Computed values

With hybrid DFT (HSE06), we obtain for K2PbCrCl6 [P-1] a calculated smallest direct band-gap energy E_g,dir of 2.79 eV and a calculated E_g (with SOC) of 2.71 eV. Calculations on AuAg₅Pd₆ [No. 65] with DFT (r2SCAN) yield a volume per atom of 16.0 Å³/atom. With r2SCAN+U+rVV10, we obtain for C₂H₇MnO₈P [No. 14] a Pugh's ratio B/G of 1.98, a longitudinal acoustic velocity of 5.41 km/s, a transverse acoustic velocity of 2.97 km/s, a Debye sound velocity v_D of 3.32 km/s, a Debye temp. of 481 K and a minimum phonon thermal conductivity of 1.5 W/m·K. With DFT (r2SCAN), we obtain for Sn₂ZnCa₂ [No. 12] an unscreened intraband plasma energy of 1.80 eV, a lowest principal unscreened plasma frequency of 1.45 eV, a lowest volume plasmon energy E_p of 12.64 eV, a solar energy absorption of an opaque layer of 49 %, a visible light transmittance of a 10 nm film of 18 % and a width of the photon-energy range with hyperbolic dispersion of 0.00 eV. Calculations on Pt₄NiCa₂Ge₃ [No. 115] with DFT (r2SCAN) yield a nickel 3d occupation number per atom of 8.9, a mean energy of the filled nickel 3d states measured from the Fermi level of -1.32 eV, a platinum 5d occupation number per atom of 9.1, a mean energy of the filled platinum 5d states measured from the Fermi level of -4.03 eV, a germanium 4s occupation number per atom of 1.5 and a mean energy of the filled germanium 4s states measured from the Fermi level of -9.42 eV. Calculations on MnPb₂CsCl₈ [No. 2] with r2SCAN+U+rVV10 yield an electron mass 15° off the [110] direction of 19 m_0. Calculations on Bi₂Ba₄S [No. 139] with DFT (r2SCAN) yield an E_g (r2SCAN, no SOC) of 0.89 eV. With r2SCAN+rVV10, we obtain for Cu₂NaCs₂Cl₆ [No. 12] a volume per atom of 28.0 Å³/atom. With DFT (r2SCAN), we obtain for Rh₅TiAs [No. 123] an interband ε_2 at 3 eV of 28 and an interband ε_2 at 5 eV of 7.6. Calculations on MnRhPdZn [F-43m] with DFT (r2SCAN) yield a Fermi-level DOS projected onto Mn 3d orbitals (per eV per Mn atom) of 0.21, a Fermi-level DOS projected onto Rh 4d orbitals (per eV per Rh atom) of 0.33, a Fermi-level DOS projected onto Pd 4d orbitals (per eV per Pd atom) of 0.11 and a Fermi-level DOS projected onto Zn 3d orbitals (per eV per Zn atom) of 0.008. With DFT (r2SCAN), we obtain for Ga₈In₃Sr₃ [No. 71] a L* value of 83, a CIE 1976 a* coordinate of 1, a color parameter b* of -1 and a colour coordinate C* (CIELAB) of 1. With r2SCAN+U, we obtain for ZrCrCa₂O₆ [No. 14] a ⟨q_Bader⟩(Ca) of 1.60 e, a ⟨q_Bader⟩(Cr) of 2.11 e, a ⟨q_Bader⟩(Zr) of 2.61 e and a ⟨q_Bader⟩(O) of -1.32 e.